Calculations on a substitutional Nb impurity at the Ag site (Nb_Ag) (site 2 of 2) in Ag3AsS4 (Pmn2_1) (1 of 12 replaced) with DFT-LDA (remark: doubtful: it includes the strain energy of another functional's geometry) yield a substitution energy of -1.6 eV.